When Cu3InTiSe4 (P21/m) is calculated with r2SCAN, the electrons per atom (filled shells, Cu 3d) is 9.7, the band centre from the valence band top (filled shells, Cu 3d) is -2.35 eV, the electrons per atom (filled shells, In 5s) is 1.9, the band centre from the valence band top (filled shells, In 5s) is -3.59 eV, the electrons per atom (filled shells, In 5p) is 0.9 and the electrons per atom (filled shells, Ti 3d) is 2.8.

We ran r2SCAN on Cs4Zn2PbGe (Amm2) and found that its electrons per atom (filled shells, Cs 5p) is 6.0, its band centre from the valence band top (filled shells, Cs 5p) is -10.36 eV, its electrons per atom (filled shells, Zn 3d) is 10, its band centre from the valence band top (filled shells, Zn 3d) is -7.10 eV, its electrons per atom (filled shells, Pb 6s) is 1.8 and its band centre from the valence band top (filled shells, Pb 6s) is -7.99 eV.